{"formula": "amorphous InGaZnO4 of low density (5.53 g/cm³)", "case": "O atom (neighbours Ga at 1.87 Å (which has 3 O), Ga at 1.91 Å (4 O), In at 2.29 Å (6 O), In at 2.46 Å (6 O); 2.96 Å from the defect) at an O vacancy (charge +1; the missing O was bonded to 2 Ga and 2 Zn; nearest metals Zn at 1.8 Å, Ga at 2.1 Å, Ga at 2.4 Å, Zn at 2.6 Å and Ga at 3.1 Å)", "xc": "HSE06 on r2SCAN geometries", "remark": "a learned potential made the glass; this form is never the stable one in HSE06", "local s spin magnetization inside the PAW sphere [electrons]": 0.003, "p component of the local spin magnetization in the PAW sphere [electrons]": 0.043}
{"formula": "amorphous In-Ga-Zn oxide (In:Ga:Zn = 1:3:2)", "case": "Zn atom (neighbours O at 1.87, 1.91 and 2.07 Å; nearest metal In at 2.93 Å; 2.19 Å from the defect) at an O vacancy (charge +1; the missing O was bonded to 2 In, 1 Ga and 1 Zn; nearest metals In at 2.1 Å, Zn at 2.2 Å, In at 2.4 Å, Ga at 3.0 Å and Zn at 3.1 Å)", "xc": "HSE06 on r2SCAN geometries", "remark": "a learned potential made the glass; this form is never the stable one in HSE06", "local s spin magnetization inside the PAW sphere [electrons]": 0.040, "p component of the local spin magnetization in the PAW sphere [electrons]": 0.038, "d spin density integrated over the atom's PAW sphere [electrons]": 0.007}
{"formula": "amorphous In-Zn oxide (In:Zn = 2:1)", "case": "In atom (neighbours O at 2.09, 2.11, 2.16, 2.20 and 2.25 Å; nearest metal In at 3.20 Å; 3.62 Å from the defect) at an O vacancy holding one H (charge 0; as H on metal; the missing O was bonded to 3 In; nearest metals In at 2.0 Å, In at 2.0 Å, In at 2.7 Å, In at 3.4 Å and In at 3.5 Å)", "xc": "r2SCAN", "remark": "a learned potential made the glass; it may ionize in a larger cell; this form is never the stable one in HSE06", "local s spin magnetization inside the PAW sphere [electrons]": 0.002, "p component of the local spin magnetization in the PAW sphere [electrons]": 0.001, "d spin density integrated over the atom's PAW sphere [electrons]": 0.001}
{"formula": "amorphous oxide with a metal composition of In:Ga:Zn = 2:2:1", "case": "Zn atom (neighbours O at 1.94, 1.97, 1.98 and 2.00 Å; nearest metal Zn at 2.94 Å; 2.9 Å from the defect) at interstitial H (charge 0; as H on metal; nearest metals Zn at 2.0 Å, Zn at 2.1 Å, Ga at 2.8 Å, Zn at 2.9 Å and Ga at 3.0 Å)", "xc": "HSE06 on r2SCAN geometries", "remark": "a learned potential made the glass; this form is never the stable one in HSE06", "local s spin magnetization inside the PAW sphere [electrons]": -0.001, "p component of the local spin magnetization in the PAW sphere [electrons]": -0.001, "d spin density integrated over the atom's PAW sphere [electrons]": 0.000}
{"formula": "amorphous In-Ga-Zn oxide (In:Ga:Zn = 5:1:3)", "case": "O atom (neighbours Ga at 1.82 Å (which has 3 O), In at 2.08 Å (5 O), In at 2.19 Å (6 O); 2.92 Å from the defect) at an O vacancy (charge +1; the missing O was bonded to 1 In, 1 Ga and 1 Zn; nearest metals Ga at 1.6 Å, Zn at 1.7 Å, In at 2.3 Å, Zn at 3.4 Å and In at 3.5 Å)", "xc": "HSE06 on r2SCAN geometries", "remark": "a learned potential made the glass; it may ionize in a larger cell; this form is never the stable one in HSE06", "local s spin magnetization inside the PAW sphere [electrons]": 0.007, "p component of the local spin magnetization in the PAW sphere [electrons]": 0.057}
{"formula": "amorphous In-Ga-Zn oxide (In:Ga:Zn = 1:3:6)", "case": "Zn atom (neighbours O at 1.93, 1.98, 2.07 and 2.09 Å; H at 1.83 Å; nearest metal Ga at 2.84 Å; 1.83 Å from the defect) at interstitial H (charge 0; as H on metal; nearest metals Zn at 1.8 Å, Zn at 1.8 Å, Ga at 2.9 Å, Ga at 2.9 Å and Zn at 3.2 Å)", "xc": "LAK on r2SCAN geometries", "remark": "a learned potential made the glass; the structure isn't a minimum in HSE06; this form is never the stable one in HSE06", "local s spin magnetization inside the PAW sphere [electrons]": -0.010, "p component of the local spin magnetization in the PAW sphere [electrons]": -0.003, "d spin density integrated over the atom's PAW sphere [electrons]": 0.047}
{"formula": "a-GaZnO (Ga:Zn = 1:2)", "case": "Ga atom (neighbours O at 1.84, 1.84, 1.84 and 1.90 Å; nearest metal Zn at 2.99 Å; 3.62 Å from the defect) at an O vacancy holding one H (charge 0; as H on metal; the missing O was bonded to 3 Ga; nearest metals Ga at 1.7 Å, Ga at 1.9 Å, Ga at 2.1 Å, Zn at 2.6 Å and Zn at 3.4 Å)", "xc": "HSE06 on r2SCAN geometries", "remark": "a learned potential made the glass; it may ionize in a larger cell; this form is never the stable one in HSE06", "local s spin magnetization inside the PAW sphere [electrons]": 0.004, "p component of the local spin magnetization in the PAW sphere [electrons]": 0.003, "d spin density integrated over the atom's PAW sphere [electrons]": 0.001}
{"formula": "amorphous oxide with a metal composition of In:Ga:Zn = 5:1:6", "case": "Zn atom (neighbours O at 1.87, 1.91 and 2.07 Å; nearest metal Ga at 2.79 Å; 1.74 Å from the defect) at an O vacancy (charge +1; the missing O was bonded to 1 In, 1 Ga and 1 Zn; nearest metals Zn at 1.7 Å, Ga at 1.9 Å, In at 2.7 Å, Zn at 3.3 Å and Zn at 3.3 Å)", "xc": "HSE06 on r2SCAN geometries", "remark": "a learned potential made the glass; it may ionize in a larger cell; this form is never the stable one in HSE06", "local s spin magnetization inside the PAW sphere [electrons]": 0.031, "p component of the local spin magnetization in the PAW sphere [electrons]": 0.044, "d spin density integrated over the atom's PAW sphere [electrons]": 0.014}
{"formula": "amorphous In-Ga-Zn oxide (In:Ga:Zn = 2:1:3)", "case": "Zn atom (neighbours O at 1.90, 1.92, 1.99 and 2.12 Å; nearest metal Ga at 2.83 Å; 6.59 Å from the defect) at an O vacancy (charge +1; the missing O was bonded to 3 In and 1 Zn; nearest metals In at 2.3 Å, In at 2.4 Å, Zn at 2.5 Å, In at 2.8 Å and Ga at 3.0 Å)", "xc": "LAK on r2SCAN geometries", "remark": "a learned potential made the glass; this form is never the stable one in HSE06", "local s spin magnetization inside the PAW sphere [electrons]": -0.002, "p component of the local spin magnetization in the PAW sphere [electrons]": -0.002, "d spin density integrated over the atom's PAW sphere [electrons]": 0.004}
{"formula": "amorphous Ga2O3 (a-Ga2O3)", "case": "O atom (neighbours Ga at 1.81 Å (which has 4 O), Ga at 1.87 Å (5 O), Ga at 2.01 Å (5 O); 2.74 Å from the defect) at an O vacancy holding one H (charge 0; as H on metal; the missing O was bonded to 2 Ga; nearest metals Ga at 1.2 Å, Ga at 2.2 Å, Ga at 3.2 Å, Ga at 3.5 Å and Ga at 3.5 Å)", "xc": "HSE06 on r2SCAN geometries", "remark": "a learned potential made the glass; this form is never the stable one in HSE06", "local s spin magnetization inside the PAW sphere [electrons]": 0.004, "p component of the local spin magnetization in the PAW sphere [electrons]": 0.025}
{"formula": "a-InGaO (In:Ga = 1:5)", "case": "In atom (neighbours O at 2.06, 2.11, 2.14, 2.14, 2.41 and 2.52 Å; nearest metal Ga at 2.92 Å; 3.45 Å from the defect) at interstitial H (charge 0; as H on metal; nearest metals Ga at 2.2 Å, Ga at 2.9 Å, In at 3.1 Å, Ga at 3.3 Å and Ga at 3.3 Å)", "xc": "LAK on r2SCAN geometries", "remark": "a learned potential made the glass; the structure isn't a minimum in HSE06; this form is never the stable one in HSE06", "local s spin magnetization inside the PAW sphere [electrons]": -0.001, "p component of the local spin magnetization in the PAW sphere [electrons]": -0.001, "d spin density integrated over the atom's PAW sphere [electrons]": 0.000}
{"formula": "a-InZnO (In:Zn = 1:1)", "case": "H atom (neighbours Zn at 1.77 Å (which has 4 O), In at 1.84 Å (4 O); nearest O at 2.38 and 2.39 Å) at an O vacancy holding one H (charge 0; as H on metal; the missing O was bonded to 2 In and 2 Zn; nearest metals In at 2.0 Å, Zn at 2.1 Å, In at 2.2 Å, Zn at 2.3 Å and Zn at 3.0 Å)", "xc": "LAK on r2SCAN geometries", "remark": "a learned potential made the glass; it may ionize in a larger cell; this form is never the stable one in HSE06", "local s spin magnetization inside the PAW sphere [electrons]": 0.005}
{"formula": "amorphous In-Zn oxide (In:Zn = 5:1)", "case": "H atom (neighbours Zn at 1.82 Å (which has 4 O), In at 2.11 Å (5 O), In at 2.16 Å (5 O), In at 2.38 Å (4 O); nearest O at 2.50 and 2.54 Å) at an O vacancy holding one H (charge 0; as H on metal; the missing O was bonded to 3 In and 1 Zn; nearest metals Zn at 2.1 Å, In at 2.1 Å, In at 2.2 Å, In at 2.4 Å and In at 3.4 Å)", "xc": "HSE06 on r2SCAN geometries", "remark": "a learned potential made the glass; it may ionize in a larger cell; this form is never the stable one in HSE06", "local s spin magnetization inside the PAW sphere [electrons]": 0.006}
{"formula": "a-InGaO (In:Ga = 1:2)", "case": "In atom (neighbours O at 2.11, 2.12, 2.12 and 2.30 Å; nearest metal Ga at 2.88 Å; 3.34 Å from the defect) at an O vacancy holding one H (charge 0; as H on metal; the missing O was bonded to 1 In and 2 Ga; nearest metals Ga at 1.6 Å, Ga at 1.7 Å, In at 2.9 Å, Ga at 3.1 Å and Ga at 3.2 Å)", "xc": "HSE06 on r2SCAN geometries", "remark": "a learned potential made the glass; this form is never the stable one in HSE06", "local s spin magnetization inside the PAW sphere [electrons]": 0.051, "p component of the local spin magnetization in the PAW sphere [electrons]": 0.053, "d spin density integrated over the atom's PAW sphere [electrons]": 0.017}
{"formula": "amorphous In-Zn oxide (In:Zn = 1:3)", "case": "Zn atom (neighbours O at 2.02, 2.05, 2.06 and 2.24 Å; H at 1.76 Å; nearest metal Zn at 2.76 Å; 1.76 Å from the defect) at interstitial H (charge 0; as H on metal; nearest metals Zn at 1.7 Å, Zn at 1.8 Å, Zn at 2.5 Å, Zn at 2.8 Å and Zn at 2.8 Å)", "xc": "LAK on r2SCAN geometries", "remark": "a learned potential made the glass; the structure isn't a minimum in HSE06; this form is never the stable one in HSE06", "local s spin magnetization inside the PAW sphere [electrons]": -0.007, "p component of the local spin magnetization in the PAW sphere [electrons]": 0.018, "d spin density integrated over the atom's PAW sphere [electrons]": 0.046}
{"formula": "amorphous oxide with a metal composition of In:Ga:Zn = 2:1:2", "case": "O atom (neighbours Ga at 1.85 Å (which has 4 O), Zn at 1.94 Å (4 O), In at 2.31 Å (7 O), In at 2.48 Å (6 O); 2.56 Å from the defect) at interstitial H (charge 0; as H on metal; nearest metals Zn at 1.7 Å, Zn at 2.8 Å, Ga at 2.9 Å, In at 3.2 Å and In at 3.3 Å)", "xc": "r2SCAN", "remark": "a learned potential made the glass; the structure isn't a minimum in HSE06; this form is never the stable one in HSE06", "local s spin magnetization inside the PAW sphere [electrons]": 0.004, "p component of the local spin magnetization in the PAW sphere [electrons]": 0.092}
{"formula": "a-InZnO (In:Zn = 1:5)", "case": "In atom (neighbours O at 2.04, 2.08, 2.12 and 2.13 Å; nearest metal Zn at 3.07 Å; 2.02 Å from the defect) at an O vacancy (charge +1; the missing O was bonded to 3 In; nearest metals In at 2.0 Å, In at 2.0 Å, In at 2.2 Å, Zn at 3.2 Å and Zn at 3.2 Å)", "xc": "LAK on r2SCAN geometries", "remark": "a learned potential made the glass; it may ionize in a larger cell; this form is never the stable one in HSE06", "local s spin magnetization inside the PAW sphere [electrons]": 0.004, "p component of the local spin magnetization in the PAW sphere [electrons]": 0.002, "d spin density integrated over the atom's PAW sphere [electrons]": 0.004}
{"formula": "a-GaZnO (Ga:Zn = 1:1)", "case": "Zn atom (neighbours O at 1.99, 2.00, 2.02, 2.26 and 2.35 Å; nearest metal Ga at 2.87 Å; 4.2 Å from the defect) at an O vacancy (charge +1; the missing O was bonded to 1 Ga and 2 Zn; nearest metals Ga at 1.5 Å, Zn at 2.1 Å, Zn at 2.2 Å, Ga at 2.9 Å and Ga at 3.2 Å)", "xc": "HSE06 on r2SCAN geometries", "remark": "a learned potential made the glass; this form is never the stable one in HSE06", "local s spin magnetization inside the PAW sphere [electrons]": 0.002, "p component of the local spin magnetization in the PAW sphere [electrons]": 0.001, "d spin density integrated over the atom's PAW sphere [electrons]": 0.001}
{"formula": "a-InGaO (In:Ga = 2:1)", "case": "In atom (neighbours O at 2.08, 2.10, 2.16, 2.32 and 2.33 Å; nearest metal In at 3.21 Å; 2.06 Å from the defect) at an O vacancy (charge +1; the missing O was bonded to 3 In; nearest metals In at 1.9 Å, In at 2.1 Å, In at 2.3 Å, In at 3.4 Å and In at 3.4 Å)", "xc": "LAK on r2SCAN geometries", "remark": "a learned potential made the glass; this form is never the stable one in HSE06", "local s spin magnetization inside the PAW sphere [electrons]": 0.022, "p component of the local spin magnetization in the PAW sphere [electrons]": 0.021, "d spin density integrated over the atom's PAW sphere [electrons]": 0.012}
{"formula": "amorphous Ga-Zn oxide (Ga:Zn = 2:1)", "case": "Ga atom (neighbours O at 1.84, 1.86, 1.94 and 2.13 Å; nearest metal Zn at 2.52 Å; 2.67 Å from the defect) at an O vacancy holding one H (charge 0; as H on metal; the missing O was bonded to 3 Ga; nearest metals Ga at 1.5 Å, Ga at 2.0 Å, Ga at 2.7 Å, Zn at 2.8 Å and Zn at 3.4 Å)", "xc": "r2SCAN", "remark": "a learned potential made the glass; this form is never the stable one in HSE06", "local s spin magnetization inside the PAW sphere [electrons]": 0.054, "p component of the local spin magnetization in the PAW sphere [electrons]": 0.058, "d spin density integrated over the atom's PAW sphere [electrons]": 0.016}
{"formula": "amorphous oxide with a metal composition of In:Ga:Zn = 2:3:1", "case": "O atom (neighbours Ga at 1.85 Å (which has 4 O), Ga at 1.88 Å (3 O), In at 2.12 Å (5 O); 3.18 Å from the defect) at an O vacancy (charge +1; the missing O was bonded to 2 Ga and 1 Zn; nearest metals Ga at 1.8 Å, Zn at 2.1 Å, Ga at 2.2 Å, Zn at 2.8 Å and Ga at 3.2 Å)", "xc": "HSE06 on r2SCAN geometries", "remark": "a learned potential made the glass; it may ionize in a larger cell; this form is never the stable one in HSE06", "local s spin magnetization inside the PAW sphere [electrons]": 0.010, "p component of the local spin magnetization in the PAW sphere [electrons]": 0.038}
{"formula": "amorphous oxide with a metal composition of In:Ga:Zn = 1:2:1", "case": "O atom (neighbours Zn at 1.97 Å (which has 4 O), Ga at 1.99 Å (3 O), In at 2.11 Å (6 O), In at 2.43 Å (6 O); 3.01 Å from the defect) at an O vacancy (charge +1; the missing O was bonded to 3 Ga; nearest metals Ga at 1.7 Å, Ga at 2.7 Å, Ga at 3.2 Å, Zn at 3.3 Å and Zn at 3.4 Å)", "xc": "LAK on r2SCAN geometries", "remark": "a learned potential made the glass; this form is never the stable one in HSE06", "local s spin magnetization inside the PAW sphere [electrons]": 0.010, "p component of the local spin magnetization in the PAW sphere [electrons]": 0.048}
{"formula": "amorphous oxide with a metal composition of In:Ga:Zn = 4:1:1", "case": "Ga atom (neighbours O at 1.80, 1.86 and 1.87 Å; nearest metal Zn at 3.00 Å; 2.33 Å from the defect) with the most spin in its sphere at an O vacancy holding one H (charge 0; as H on metal; the missing O was bonded to 2 In, 1 Ga and 1 Zn; nearest metals Zn at 2.0 Å, In at 2.3 Å, In at 2.3 Å, Ga at 2.3 Å and Ga at 3.3 Å)", "xc": "LAK on r2SCAN geometries", "remark": "a learned potential made the glass; it may ionize in a larger cell; this form is never the stable one in HSE06", "local s spin magnetization inside the PAW sphere [electrons]": 0.053, "p component of the local spin magnetization in the PAW sphere [electrons]": 0.065, "d spin density integrated over the atom's PAW sphere [electrons]": 0.011}
{"formula": "amorphous In-Ga-Zn oxide (In:Ga:Zn = 1:1:4)", "case": "Zn atom (neighbours O at 1.92, 1.97, 1.99 and 2.03 Å; H at 2.02 Å; nearest metal Zn at 2.94 Å; 2.02 Å from the defect) at interstitial H (charge 0; as H on metal; nearest metals Zn at 1.8 Å, Zn at 2.0 Å, In at 2.4 Å, Zn at 2.6 Å and In at 3.0 Å)", "xc": "HSE06 on r2SCAN geometries", "remark": "a learned potential made the glass; the structure isn't a minimum in HSE06; this form is never the stable one in HSE06", "local s spin magnetization inside the PAW sphere [electrons]": -0.006, "p component of the local spin magnetization in the PAW sphere [electrons]": -0.002, "d spin density integrated over the atom's PAW sphere [electrons]": 0.029}